First-principles data

At the r²SCAN level, C_O with added H near the a-SiO2/a-InGaZnO4 interface (1.2 Å from interface 1 on the amorphous SiO2 side) (remark: one site in one model; includes a wider rearrangement of the stack; an unsure charge correction; not checked against measurements) shows a H binding energy relative to interstitial H 4.1 Å into a-SiO2, positive if bound, EF at the CBM of a-InGaZnO4 of 0.73 eV.